Computed values

Q: What does r²SCAN give for Na3Co(BO3)2 (P-1)?
A: The density ρ is 3.29 g/cc, the energy above the lowest-energy combination of other phases is 94 meV atom⁻¹ and the cohesion energy is 5.17 eV atom⁻¹.

Q: What does r2SCAN+D4 give for SbNH3Cl5 (P1)?
A: The density ρ is 2.40 g/cc.

Task: estimate the r2SCAN+rVV10 result for InSnBr3 (Cmcm).
Answer: density ρ 4.81 g/cc, energy above the lowest-energy combination of other phases 30 meV atom⁻¹ and cohesion energy 2.89 eV atom⁻¹

Q: What does r²SCAN give for K4Ta3O8(OH)2 (Amm2)?
A: The density ρ is 6.20 g/cc, the energy above the lowest-energy combination of other phases is 52 meV atom⁻¹, the cohesion energy is 5.66 eV atom⁻¹ and the density of states at the Fermi level is 0.16 per eV per atom.

Q: What does r2SCAN+rVV10 give for ZnPt3O6 (Cmmm)?
A: The density ρ is 11.16 g/cc, the energy above the lowest-energy combination of other phases is -42 meV atom⁻¹ and the cohesion energy is 4.61 eV atom⁻¹.

Q: What does r²SCAN give for Th3Pt3Bi4 (R3m)?
A: The density ρ is 11.37 g/cc, the energy above the lowest-energy combination of other phases is 256 meV atom⁻¹ and the cohesion energy is 5.18 eV atom⁻¹.

Task: estimate the GGA-PBEsol result for LaI3 (P6_3/m).
Answer: density ρ 5.68 g/cc
In the lab, LaI3 (Cmcm) shows a density of 5.63 g/cm³.

Task: estimate the r²SCAN result for NbNi2 (I4/mmm).
Answer: density ρ 8.96 g/cc, energy above the lowest-energy combination of other phases 32 meV atom⁻¹, cohesion energy 5.48 eV atom⁻¹ and density of states at the Fermi level 0.46 per eV per atom